{"formula": "monoclinic Pd₅Ag₇", "sg": "C2/m, #12", "xc": "SevenNet-0 (machine-learned potential)", "mean atomic volume [Å³/atom]": 16.9}
{"formula": "rhombohedral ordered AlAs₀.₆Sb₀.₄", "sg": "R3m, #160", "xc": "HISS+SOC", "electron effective mass m* [m0]": 0.33}
{"formula": "Co4P4TeSe3", "sg": "Pc", "xc": "DFT-r2SCAN", "electron effective mass m* [m0]": 1.40}
{"formula": "hexagonal Co₃Zn", "sg": "P-6m2, #187", "case": "V_Zn⁰, supercell size: 36 atoms, chemical potential limit: Zn-rich", "xc": "DFT-PBEsol", "remark": "doubtful", "E_form [eV]": 1.19}